DFT results

compound & case & functional & remark & transition level above valence band of amorphous In2O3 (+2/0) [eV] \\
\hline
an O vacancy with 2 N in place of 2 O beside it near the interface of amorphous HfO2 on amorphous In2O3 & 2.4 Å into the amorphous In2O3 from interface 1 & HSE06 & one site in one model; the glass itself may hold the carrier; a nearby site is lower; a lower state of another sort isn't counted; includes a wider rearrangement of the stack; this method missed its lab check & 1.63 \\